First-principles data

MoO(OH)* → MoO2* + H* on Mo(111)
functional: RPBE//rev-vdW-DF2
reaction barrier measured from the adsorbed reactant: 0.76 eV

cyclo[C(C(CH2)2)CH(O)CHC(CH)CHCH](ads) → cyclo[C(C(CH2)2)CH(O)CHC(C)CHCH](ads) + H(ads) on Ru(0001)
functional: optB88-vdW//rev-vdW-DF2
remark: the same calculation in rev-vdW-DF2 missed its lab check
reaction barrier measured from the adsorbed reactant: 0.38 eV